First-principles data

| Formula | Space group | Case | Method | Result |
|---|---|---|---|---|
| K2PtF6 | Fm-3m | - | rev-vdW-DF2 | calculated minimum direct energy gap 2.718 eV |
| CaBa₃Se₄ | P4/mmm | -4.5% uniaxial deformation along [110] | r2SCAN+D3(BJ)-ATM | calculated energy band gap 2.1 eV |